Simulation summary

According to DFT-PBEsol, Ti₂TaSi₆(001) surface [C222, no. 21] (19.6 Å slab) has a γ_surf of 2.19 J/m^2.